Calculated properties

| compound | space group | system | theory | result |
|---|---|---|---|---|
| SnSiO4 | P-42_1m | (100) facet, 6.7 Å thick film | PBEsol | ionization potential 7.72 eV |
| CdI2 | R3m | two-dimensional crystal, 1L nanosheet | LDA | ionization potential 6.47 eV |
| Hf2CoAuSn2 | R3m | Pt-on-Co substitution, 1 out of 4 | PBEsol | unit-cell edge length a 4.417 Å; lattice parameter c 21.62 Å; average bond length at the dopant site (8 nearest neighbors) 2.720 Å; change in average atomic volume 1.895 % |
| CoNbO4 | C2/m | (110) surface, 10.8 Å film | PBEsol | specific surface energy 1.03 J/m2 |